* zinc-blende GaP in F-43m, Au on Ga's site, charge -1, spin 1/2, about Cs symmetry, nucleus: P with 3 Ga at 2.33 to 2.35 Å and 1 Au at 2.42 Å, with the most spin: HSE06 (remark: the isotropic part lacks core polarization) isotropic ³¹P hyperfine coupling constant 279 MHz, dipolar ³¹P hyperfine coupling T (A∥ = A_iso + 2T) 103 MHz